Computed values

Hf$_2$TiSe$_6$ (P$\bar{3}$m1, #164), neutral Ti on the Hf site, 36-atom simulation cell, with respect to the elemental phases; PBE+D3(BJ); E$_f$: 0.72 eV
Si$_4$Ge$_2$As$_3$P$_3$, 2D form; DFT-PBE; calculated band gap: 1.68 eV
ordered Sc$_{0.75}$In$_{0.25}$N (Fmmm, #69), substitutional S impurity at the N site (site 2 of 3), 1 in every 16 substituted; DFT-PBEsol (remark: doubtful: it includes the strain energy of another functional's geometry); energy of substitution: 1.61 eV
ordered Sb$_2$S$_{0.5}$Se$_{0.5}$Te$_2$ (C2/m, #12), 2D form, number of layers: 2; hybrid DFT (HSE06); EA: 4.26 eV